Compound	Space group	Functional	Remark	Largest atomic moment [μB]	Magnetisation [T]	Size of the spin polarisation at Fermi level [%]	Lead of parallel spins over the best other order [meV per magnetic atom]
YbNiN	P4_2/mmc, #131	DFT-r2SCAN	the magnetic order is undecided	0.13	0.00	29	0.0